DFT results

According to PET-OMat-S (machine-learned potential), Pb2Sn4Zn2SeS7 (space group P1) has a cell volume per atom of 26.6 Å³ per atom.